Calculated properties

| Formula | Symmetry | System | measured | Method | Defect formation enthalpy ΔHf [eV] |
|---|---|---|---|---|---|
| cristobalite-type boron phosphate | I-4, no. 82 | neutral O_i, vs. pure elements, 48 atoms/cell | - | r2SCAN meta-GGA | 2.87 |
| tetragonal ordered CuAl0.5Ga0.5S2 | I-4, no. 82 | neutral Cu_Al, vs. pure elements, 32 atoms/cell | - | DFT (PBE) | 2.31 |
| IrPdGe | P4/nmm | neutral Ir vacancy, 24-atom cell, from the pure elements | - | DFT (PBE) | 0.46 |
| SnSSe | R3m | neutral Se-on-Sn antisite (site 2 of 2), 24-atom cell, from the pure elements | - | DFT (PBEsol) | 1.72 |
| Mg3Al2N4 | C2/c | neutral Al interstitial, 36-atom cell, from the pure elements | - | DFT (PBE) | 5.83 |
| InAlO3 | R3c | neutral O vacancy, 40-atom cell, from the pure elements | - | DFT (PBE) | 4.57 |
| body-centered cubic lithium | - | neutral V_Li, vs. pure elements, 54 atoms/cell | Li (bcc, Im-3m): vacancy formation energy = 0.48 eV | DFT (PBEsol) | 0.56 |
| ScInO3 | R-3 | neutral In vacancy, 40-atom cell, from the pure elements | - | DFT (PBEsol) | 8.73 |
| orthorhombic GaInCdO4 | Imma, no. 74 | neutral V_Cd, vs. pure elements, 28 atoms/cell | - | DFT (PBE) | 5.16 |
| trigonal WN (tungsten mononitride) | P3m1, no. 156 | neutral V_W, supercell size: 36 atoms, chemical potential limit: N-rich | - | PET-OMat-S (machine-learned potential) | 1.93 |
| Ga2NP | P3m1 | neutral N-on-P antisite (site 2 of 3), 36-atom cell, from the pure elements | - | PET-OMat-S+D3(BJ) (machine-learned potential) | -0.75 |
| triclinic SiO2 (silica) | P1, no. 1 | neutral V_Si (site 3 of 4), supercell size: 24 atoms, chemical potential limit: Si-rich | - | DFT (PBE) | 14.03 |